First-principles data

LAK gives KTlTiF6 (P3m1) (remark: doubtful: it includes the strain energy of another functional's geometry) an alloy formation enthalpy from the P-3m1 parent compounds K2TiF6 and Tl2TiF6 of 8.859 meV atom⁻¹.